## (100)-oriented Cd3SnSe4 surface (space group I-42m, #121), thickness t = 9.4 Å
AM05 results
remark: doubtful: it includes the strain energy of another functional's geometry
specific surface energy: 0.7 J/m2